{"formula": "BaAl₂Te₂Se₂", "sg": "Cccm, #66", "xc": "DFT (r2SCAN)", "net magnetic moment μ [μ_B/atom]": 0.00}
{"formula": "KCrV₂O₇", "sg": "P2/c, #13", "xc": "hybrid DFT (HSE06)", "calculated Eg [eV]": 3.16}